Computed values

RPBE predicts that the Σ65 (11 3 0)[001] symmetric tilt grain boundary in bcc Ta (remark: not checked against measurements) has a work of separation of 3.40 J/m^2.
PBEsol predicts that the bcc W Σ25(534)[11-2] symmetrical tilt grain boundary (remark: not checked against measurements) has a work of separation of 5.47 J/m^2.
RPBE predicts that the (50-52) twin boundary in WC-type WC (remark: not checked against measurements) has a work of separation of 3.64 J/m^2.
RPBE predicts that the fcc Rh(001)/O/fcc Rh(001) junction with 15.6 O atoms per nm² (stacking from bottom to top, close-packed rows parallel) (remark: the same calculation in r2SCAN missed its lab check; an idealized interface) has a work of separation for the easiest cleavage plane of 0.65 J/m^2.
PBEsol gives the Σ9 (221)[1-10] symmetric tilt grain boundary in diamond-cubic Ge (remark: not checked against measurements; may not be converged) a work of separation of 2.18 J/m^2.
HSE06 gives the (021) twin boundary in monoclinic ZrO2 (remark: not checked against measurements; a lower structure may exist; may depend on the cell's size) a work of separation of 2.01 J/m^2.
PBEsol predicts that the (22-45) twin interface in TaN (WC type) (remark: not checked against measurements; a lower structure may exist; the cut leaves faces that lie above the crystal's plain ones) has a work of separation of 3.84 J/m^2.
r²SCAN gives the Σ13(431) symmetric tilt grain boundary about the [-111] axis in fcc copper (remark: not checked against measurements) a work of separation of 2.81 J/m^2.
PBEsol gives the Σ57 (445)[1-10] symmetric tilt grain boundary in fcc Al (remark: not checked against measurements) a work of separation of 1.64 J/m^2.
PBEsol gives the D023 Al3Zr(114) / 7.7 O atoms per nm² / D023 Al3Zr(114) junction (bottom-up layer sequence, 0° between close-packed rows, leads aligned with one another) (remark: the same calculation in r2SCAN missed its lab check; an idealized interface; the parted faces rebuild) a work of separation for the easiest cleavage plane of 1.77 J/m^2.
r²SCAN gives the (116)[1-10] symmetric tilt grain boundary in C11b WSi2 (remark: not checked against measurements) a work of separation of 4.26 J/m^2.
HSE06 gives the (411) twin boundary in rutile SnO2 (remark: not checked against measurements; a lower structure may exist; the cut leaves faces that lie above the crystal's plain ones) a work of separation of 1.62 J/m^2.
r²SCAN gives the Σ29 (423)[11-2] symmetric tilt grain boundary in L12 Al3Sc (remark: not checked against measurements) a work of separation of 2.06 J/m^2.
RPBE gives the Σ35 (513)[11-2] symmetric tilt grain boundary in CsCl-type NiAl (remark: not checked against measurements; the cut leaves faces that lie above the crystal's plain ones) a work of separation of 2.62 J/m^2.
PBEsol predicts that the Σ9 (552)/(-1-12)[1-10] asymmetric tilt grain boundary in CsCl-type RhAl (remark: not checked against measurements) has a work of separation of 3.12 J/m^2.
r²SCAN predicts that the (20-21)[1-210] symmetric tilt grain boundary in hcp Re (remark: not checked against measurements) has a work of separation of 5.87 J/m^2.
PBEsol gives the (331) twin in C54 TiSi2 (a, b, c in order of increasing length) (remark: not checked against measurements) a work of separation of 3.54 J/m^2.
r²SCAN predicts that the Σ3 (112)[1-10] symmetric tilt grain boundary in rock-salt HfN (remark: not checked against measurements) has a work of separation of 3.23 J/m^2.
PBEsol predicts that the Σ7 (321)[-111] symmetric tilt grain boundary in CsCl-type RuAl (remark: not checked against measurements; the work of separation may be too high; may not be converged) has a work of separation of 4.10 J/m^2.
HSE06 predicts that the (013) twin boundary in m-HfO2 (remark: not checked against measurements; a lower structure may exist; the work of separation may be too high; may not be converged; may depend on the cell's size) has a work of separation of 2.00 J/m^2.
r²SCAN gives the (42-63) twin interface in MoP (WC type) (remark: not checked against measurements) a work of separation of 2.89 J/m^2.
PBEsol gives the Σ9 (221)[1-10] symmetric tilt grain boundary in diamond-cubic Si (remark: not checked against measurements) a work of separation of 3.16 J/m^2.
r²SCAN gives hcp Ru(0001) on both sides of 45.6 O atoms per nm² (stacking from bottom to top, close-packed rows parallel) (remark: this method missed its lab check; an idealized interface; the parted faces rebuild; a lower structure may exist) a work of separation for the easiest cleavage plane of 0.72 J/m^2.
RPBE predicts that the Σ21 (4-21)[11-2] symmetric tilt grain boundary in fluorite CoSi2 (remark: not checked against measurements; may include another fault beside the boundary; a lower structure may exist; may depend on the cell's size) has a work of separation of 2.53 J/m^2.
PBEsol gives the Σ13[001](320) symmetrical tilt grain boundary in body-centered cubic niobium (remark: not checked against measurements) a work of separation of 3.94 J/m^2.
RPBE predicts that the Cl-decorated interface (7 Cl/nm²) between two C40 VSi2(0001) crystals (stacking from bottom to top, close-packed rows parallel) (remark: the same calculation in r2SCAN missed its lab check; an idealized interface; a small or negative work is unsure) has a work of separation for the easiest cleavage plane of 0.04 J/m^2.
PBEsol gives the Σ15 (5-12)[11-2] symmetric tilt grain boundary in rock-salt TiN (remark: not checked against measurements) a work of separation of 2.25 J/m^2.
PBEsol predicts that the Pd3Si-terminated Fe2P-type Pd2Si(0001) / 2.8 O atoms per nm² / Pd3Si2-terminated Fe2P-type Pd2Si(0001) junction (listed from the bottom up, close-packed rows parallel, the two leads aligned) (remark: the same calculation in r2SCAN missed its lab check; an idealized interface; the parted faces rebuild; a lower structure may exist) has a work of separation for the easiest cleavage plane of 2.76 J/m^2.
RPBE predicts that the Σ73 (830)[001] symmetric tilt grain boundary in fcc Ir (remark: not checked against measurements) has a work of separation of 3.93 J/m^2.
RPBE predicts that the symmetric Σ83(735)[11-2] tilt boundary in fcc-Au (remark: not checked against measurements) has a work of separation of 0.93 J/m^2.
r²SCAN predicts that the Σ59 (553)[1-10] symmetric tilt grain boundary in fcc Ag (remark: not checked against measurements) has a work of separation of 1.54 J/m^2.
PBEsol gives the hcp Ru(0001) / 7.3 F atoms per nm² / CsCl-type NiAl(110) junction (stacking listed from the bottom, 13:7 coincidence supercell, up to 1.1% strain, close-packed rows aligned) (remark: the same calculation in r2SCAN missed its lab check; an idealized interface; the parted faces rebuild; a lower structure may exist) a work of separation for the easiest cleavage plane of 2.21 J/m^2.